Computed values

Y-Nb-Ru compound YNb2Ru3 (space group P4/mmm) / LDA (VWN) / DOS within ~0.4 eV of EF 0.844 states/eV per atom